- Co2Ni2Cu3 in R3m: DFT-PBEsol electronic density of states near the Fermi level (within about 0.4 eV) 0.969 states/eV per atom, spin polarisation in the vicinity of the Fermi level -45.24 %, max. atomic spin moment m_s 1.611 μ_B